Simulation summary

α-cristobalite SiO2(101) slab bearing 4.9 single silanols (≡Si-OH) per square nanometer of surface, band of the bend of OH bonded to Si (mixed with the Si-O stretch of OH bonded to Si; motion of the slab's own bonds; the lower in wavenumber of 2 such; 3 modes per cell) at the reacting site after the step O-HfCl3* + glycol → O-HfCl2(OCH2CH2OH)* + HCl (earlier: HfCl4 binds at O-H and loses Cl as HCl), 1.6 nm² cell by r2SCAN+rVV10 (remark: the product may have lower forms) → share of the named motion in the band 60 %
O/Ru(0001) at θ = 1/4 ML, hcp hollow sites, (2×2), band of the skeletal bend at CH bonded to two C and Ru (mixed with the antisymmetric Ru-C stretch of CH bonded to two C and Ru; 3 modes per cell) at the reacting site after the step RuCp2 → C10H9Ru* + H* (RuCp2 dissociates at a C-H bond of a ring), 1.0 nm² cell by r2SCAN+rVV10 (remark: the product may have lower forms) → share of the named motion in the band 58 %